DFT results

TPSS predicts that rhombohedral Li<sub>2</sub>Cd<sub>2</sub>PSb in R3m (remark: doubtful: it includes the strain energy of another functional's geometry) has a formation energy per atom of -0.4 eV/atom.
HSE06 predicts that trigonal ScAu<sub>2</sub>AgGa<sub>2</sub> in P-3m1 (remark: doubtful: it includes the strain energy of another functional's geometry) has a formation energy per atom of -0.5 eV/atom.
HSE06 predicts that LuSeF in P4/nmm (remark: doubtful: it includes the strain energy of another functional's geometry) has a formation energy per atom of -3.0 eV/atom.
rSCAN gives tetragonal MoPt in P4/nmm a formation energy per atom of -0.2 eV/atom.
r²SCAN gives orthorhombic RuPt<sub>5</sub> in Cmmm a formation energy per atom of 0.0 eV/atom.
r²SCAN predicts that cubic SiC<sub>2</sub>P<sub>4</sub> in Pn-3m has a formation energy per atom of 1.5 eV/atom.
r²SCAN gives orthorhombic K<sub>2</sub>VCl<sub>3</sub>F in Immm (remark: not the ground state) a formation energy per atom of -2.3 eV/atom.
AM05 predicts that orthorhombic Rb<sub>2</sub>GeClBr<sub>3</sub> in Immm has a formation energy per atom of -1.3 eV/atom.
r²SCAN gives orthorhombic CdCu<sub>2</sub>O<sub>3</sub> in Pmmn a formation energy per atom of -0.9 eV/atom.
optB86b-vdW gives tetragonal ordered Al<sub>0.25</sub>In<sub>0.75</sub>Te in I422 (remark: doubtful: it includes the strain energy of another functional's geometry) a formation energy per atom of -0.2 eV/atom.
PET-MAD-S 1.6 (machine-learned potential) gives tetragonal HgZn<sub>4</sub>Te<sub>4</sub>S in I-4 a formation energy per atom of -0.6 eV/atom.
r²SCAN predicts that In4GaAs4Sb in I-4m2 has a formation energy per atom of -0.3 eV/atom.